Calculated properties

harmonic transition-state theory on optB88-vdW//rev-vdW-DF2 predicts that the reaction AlH(CH3)2* + CuI* → AlH(CH3)2I* + Cu* on the Al-terminated θ-CuAl2(001) surface (remark: the same calculation in rev-vdW-DF2 missed its lab check on barriers; the surface itself rearranges) has a log10 of the forward rate constant in s⁻¹ (200 °C, per site at unit coverages) of 5.6, a log10 of the forward rate constant in s⁻¹ (300 °C, per site at unit coverages) of 6.7, a log10 of the forward rate constant in s⁻¹ (400 °C, per site at unit coverages) of 7.4 and a log10 of the backward rate constant in s⁻¹ (300 °C, per site at unit coverages) of 8.6. transition-state theory on HSE06-D3(BJ)//r²SCAN+rVV10 gives aniline adsorbed on Si0.5Ge0.5(100)-2×1 surface with one hydrogen atom bonded to each end of every dimer (1.22 nm² of surface per supercell) (remark: not checked against measurements; one random arrangement of the alloy) a log10 of the rate constant of molecular desorption in s⁻¹ (150 °C) of 11.3, a log10 of the rate constant of molecular desorption in s⁻¹ (250 °C) of 12.3 and a log10 of the rate constant of molecular desorption in s⁻¹ (350 °C) of 12.9. PBEsol on r²SCAN geometries predicts that a substitutional molybdenum impurity at the tantalum site (Mo_{Ta}) in TaSi2 (P6222) (Δμ_i ≤ 0 and vacancy E_f ≥ 0 as the only bounds on the rich limits, no limits from other compounds) (remark: not checked against measurements) has a solution energy (Ta-rich, Mo from bulk Mo) of 0.17 eV and a solution energy (Si-rich, Mo from bulk Mo) of -1.58 eV. rev-vdW-DF2 predicts that dissociation of adsorbed C2H6 into adsorbed C2H5 and an adsorbed H atom on Si-terminated IrSi(011) (axes b < a < c) (remark: not checked against measurements) has a reaction energy (each species adsorbed separately) of -0.45 eV. ωB97M-V//ωB97X-D3(BJ) gives e + BF(OH2) → H2O + BF+ + 2e (dissociative ionization, gas phase) (remark: not checked against measurements; the neutral has a lower form) a thermochemical threshold energy at 0 K of 11.13 eV. RPBE on rescaled PBEsol geometries predicts that the step running along the [010] direction on the (100) facet of Mo (Im-3m) (non-reconstructed (701) vicinal slab, 1 ML step height, 10.9 Å terrace width) (remark: the same calculation in r2SCAN+rVV10 missed its lab check; not converged with the slab's thickness or the k-mesh) has a step formation energy per period of 16 meV and a step formation energy per length of 5.1 meV/Å. PBE0-D3(BJ) predicts that gaseous CuCl(PH3) has a dipole moment of 7.44 D, a HOMO energy of -7.21 eV, a theoretical HOMO-LUMO gap of 6.17 eV, a zero-point energy of 74.7 kJ/mol, a standard entropy at 298 K of 308 J/(mol K) and a harmonic wavenumber of the strongest infrared band of 1005 cm-1. CCSD(T)//ωB97X-D3(BJ) predicts that gaseous CoBr(CO)2 (name: bromodicarbonylcobalt) (remark: not checked against measurements) has a vertical ionization energy of 8.92 eV, an adiabatic ionization energy of 8.63 eV, a vertical electron affinity of 1.53 eV, an adiabatic electron affinity of 2.09 eV and an anion vertical detachment energy of 2.22 eV. rev-vdW-DF2 gives the reaction Rh(C2H4)2(Cp)* → Rh(C2H4)(Cp)* + C2H4* on Rh(111) (remark: this method puts whole depositions too far uphill) a reaction energy (each species adsorbed separately) of -1.64 eV. ωB97X-D3(BJ) predicts that gaseous WCl3Br2⁺ (singlet, cation of: dibromotrichlorotungsten) has a shortest W-Cl distance (center to ligand) of 2.202 Å, a longest W-Cl distance (center to ligand) of 2.235 Å, a W-Br distance (center to ligand) of 2.332 Å, a Br-W-Br angle of 117 degrees, a smallest Br-W-Cl angle of 90 degrees and a largest Br-W-Cl angle of 122 degrees. r²SCAN predicts that the coincidence interface of tetragonal MoSi2(110) with β-Si3N4(0001) (3:1 supercell match, relative rotation 29.9°, with the strain (3.1% and 2.8%) applied to Si3N4) (remark: an idealized interface; a lower structure may exist) has a shortest Mo-N distance across the interface of 2.80 Å, a shortest Mo-Si distance across the interface of 2.46 Å, a shortest Si-N distance across the interface of 1.77 Å and a shortest Si-Si distance across the interface of 2.51 Å. PBEsol on rescaled r²SCAN geometries predicts that an isolated 0.75 nm thick (100) slab of RuAl (Pm-3m) (thickness 5 atomic layers, two Al-terminated surfaces, plus an ordered top-side N adlayer, areal density 5.6 at./nm², T = 300 K, I ∥ [011]) (remark: not checked against measurements) has a ballistic conductance per width (Fermi level shifted by -0.2 eV) of 8.52 G₀/nm, a ballistic conductance per width (Fermi level shifted by -0.1 eV) of 7.69 G₀/nm, a ballistic conductance per width (Fermi level shifted by +0.1 eV) of 6.35 G₀/nm and a ballistic conductance per width (Fermi level shifted by +0.2 eV) of 5.39 G₀/nm.